Simulation summary

According to SevenNet-0 (machine-learned potential), FePt2Ni6 (C2/m) has a volume of 12.2 Å³ per atom.
According to HSE, the (001) surface of CaIrP (P213) (12.3 Å film) has a density of states within about 0.2 eV of the Fermi level of 0.382 states/eV per atom.
At the GGA-PBEsol level, the (11-20) delafossite CuAlO2 surface (R-3m) (slab thickness = 7.1 Å) shows an electron affinity of 3.10 eV.
At the HSEsol level, Sn(In) in monoclinic Mg2CuInSe4 (Cm) (1/6 substitution) (remark: doubtful) shows a net spin moment of the cell of 1 μB.
At the sX-LDA level, the (100) orthorhombic FrAuSe surface (Cmcm) (slab thickness = 14.6 Å) shows an electron affinity of 2.78 eV.
At the r²SCAN level, HgZn3SeTe3 (R3m) shows a formation energy of -0.49 eV per atom.
At the TASK level, a slab cut parallel to the (001) plane of In2HfO5 (~11 Å thick, indexed on the ordered crystal's axes, outermost In replaced by Ga) shows an ionization potential of 7.03 eV.
At the r²SCAN level, the (0001) trigonal Ir2Pt surface (P-3m1) (slab thickness = 13.4 Å) shows a density of states within about 0.2 eV of the Fermi level of 1.381 states/eV per atom.
According to r²SCAN, C(N) (next to 2 Nb and 4 Zr) in tetragonal Zr2TiNb2N5 (I4mm) (1/25 substitution) has a substitution energy of 1.39 eV.
At the GGA-PBEsol level, Cu substituting for Rh (site 1 of 2) in NbRh (Pmma) (1 in 12) shows a substitution energy of 1.06 eV.
At the SevenNet-l3i5 (machine-learned potential) level, Se(Bi) in rhombohedral CsNaTlBi (R3m) (1/8 substitution) shows a substitution energy of -1.98 eV.
At the HSE level, monoclinic HgZn2Te3 (Cm) shows a computed widest gap near the Fermi level of 1.384 eV and a computed gap between filled and empty levels of 1.384 eV.
According to GW (G0W0@r2SCAN), P(As) in hexagonal Sr5As3H (P6_3/mcm) (1/12 substitution) has a computed widest gap near the Fermi level of 1.564 eV and a computed gap between filled and empty levels of 1.564 eV.
At the HSE level, Cu(Mg) (next to 1 S and 3 Se) in monoclinic MgCdSSe (Cm) (1/8 substitution) (remark: doubtful) shows a net spin moment of the cell of 1 μB.
At the SevenNet-0 (machine-learned potential) level, Nb4AlC2As (P-6m2) (remark: without LO-TO splitting) shows a highest zone-center phonon frequency of 531 cm⁻¹.
According to GGA-PBEsol, the (10-10) hexagonal TaCrGe surface (P-62m) (slab thickness = 11.6 Å) has a net magnetic moment of 0.24 μB per atom.